Computed values

[LAK ΔSCF on r²SCAN geometries] amorphous In-Ga-O with In:Ga = 1:5, O atom (neighbours Ga at 1.85 Å (which has 4 O), Ga at 1.86 Å (4 O), In at 2.16 Å (5 O)), defect-free, quenched sample 2 (remark: not checked against measurements; a learned potential made the glass): O 1s core-level shift (CLS) from the mean O binding energy in the pristine film = 0.09 eV
[GGA-PBEsol] tetragonal (P42/nmc) HfO2, clamped to the polar phase's (111) plane at +1% biaxial strain, in its own lowest orientation (remark: not checked against measurements): short lattice constant of the pseudocubic cell = 5.057 Å, middle pseudocubic lattice parameter = 5.058 Å, longest pseudocubic lattice constant = 5.188 Å
[optB88-vdW//r²SCAN+rVV10] amorphous Si3N4 film surface with NH2 and NH site densities of 4.3 and 4.3 nm⁻², respectively, reaction N-H* + Hf(NEtMe)4 → N-Hf(NEtMe)3* + HNEtMe (Hf(NEtMe)4 = tetrakis(ethylmethylamido)hafnium) at a full inhibitor layer of acetic acid (bound by AcOH + NH2* → C2H3O2* + NH3; 4.3 per nm²), 1.16 nm² cell (remark: not checked against measurements; crowded by its periodic images; its edge-sharing tetrahedra may be unusually reactive; one patch of a glass that a learned potential made; the slab has a lower form): E_a from the adsorbed state = 1.94 eV
[r²SCAN] diamond cubic Si, substitutional B paired with substitutional N, charge 0, C3v symmetry, local vibrational mode: the 2nd highest of 2, 2-fold degenerate: harmonic vibrational wavenumber = 660 1/cm, harmonic frequency calculated in the 64-atom host supercell with one k-point = 655 1/cm, localised-mode wavenumber in the harmonic approximation for ¹⁵N rather than ¹⁴N on the defect's N site = 642 1/cm
[ωB97M-V with measured sublimation enthalpies] Ru(PF3)5(g) + 10 NH3(g) → Ru(s) + 5 N2(g) + 5 PH3(g) + 15 HF(g) (remark: this method missed its lab check): reaction enthalpy at 298 K = 15.45 eV
[PBE0-D3(BJ)] gas-phase reaction TaMe3 → TaMe2 + Me (remark: a ground state's spin is unsure): Ta-C bond length to the leaving ligand in the reactant = 2.116 Å, total Wiberg-Mayer bond index to the leaving ligand = 0.96, relaxed force constant of the dissociating bond = 214 N/m, total Bader charge of the departing ligand in the reactant complex = -0.51 e, unrelaxed electronic dissociation energy = 358 kJ mol⁻¹
[r²SCAN-D4//ωB97X-D3(BJ)] dissociative ionization of gaseous CoOF into CoF + O⁺ + 2 e⁻ by electron impact (remark: not checked against measurements; a ground state's spin is unsure): 0 K thermochemical threshold energy = 18.70 eV
[GGA-PBEsol] W cluster with 6 atoms on Pt(111), lowest form found, unreacted with the surface (remark: the same calculation in r2SCAN+rVV10 missed its lab check; rests on an intact structure that is metastable against reacting with the surface): energy released per atom when isolated adatoms aggregate into the cluster (positive if exothermic) = 0.58 eV, reaction energy for cluster(N) → cluster(N−1) + isolated adatom, all adsorbed = 0.78 eV, energy per atom relative to the bulk metal = 1.50 eV, per-atom atomization energy of the supported cluster, to free atoms and the bare surface = 7.64 eV, fragmentation energy into adsorbed clusters of 4 and 2 atoms = 1.51 eV, fragmentation energy into adsorbed clusters of 3 and 3 atoms = 1.06 eV
[transition-state theory on optB88-vdW//r²SCAN+rVV10] clean (110) surface of tungsten, tetraisopropoxohafnium adsorbed on a full inhibitor layer of (dimethylamino)trimethylsilane (bound by SiMe3(NMe2) → SiC5H14N* + ½ H2; 2.0 per nm²), less one molecule per cell,, 1.48 nm² cell (remark: not checked against measurements; with estimated vibrations): Arrhenius activation energy for molecular desorption (250 °C) = 1.36 eV, 150 °C rate constant for desorption as the intact molecule, as log10(k/s⁻¹) = 3.6, 250 °C rate constant for desorption as the intact molecule, as log10(k/s⁻¹) = 6.7, 350 °C rate constant for desorption as the intact molecule, as log10(k/s⁻¹) = 8.8
[ωB97M-V//ωB97X-D3(BJ)] gas-phase dissociative ionization e⁻ + HfCl4(NMe3) → HfCl4⁺ + NMe3 + 2 e⁻ (remark: not checked against measurements): 0 K thermochemical threshold energy = 12.52 eV
[HSE06 on r²SCAN+rVV10 geometries] 180° domain boundary on (21-30) in wurtzite ZnS, an IDB* with a kink every 2½ cells, whose step moves those kinks, at -4% biaxial strain across the polar axis (remark: not checked against measurements; small changes of the gap are unreliable): calculated band gap (of a single domain, on the supercell's k-mesh) = 3.3 eV, calculated band gap (with the walls, on the supercell's k-mesh) = 3.4 eV, VBM position relative to the single-domain VBM = 0.00 eV, conduction-band edge shift relative to a single domain = 0.07 eV
[binary-encounter-Bethe (BEB) theory on Hartree-Fock orbitals with an ωB97M-V threshold] gaseous InMe2, name: dimethylindium (remark: not checked against measurements): total electron impact ionisation cross-section at 8 eV = 0.254 Å², total electron impact ionisation cross-section at 10 eV = 0.742 Å², total electron impact ionisation cross-section at 12 eV = 1.37 Å², total electron impact ionisation cross-section at 15 eV = 2.42 Å², total electron impact ionisation cross-section at 20 eV = 4.81 Å², total electron impact ionisation cross-section at 30 eV = 7.78 Å²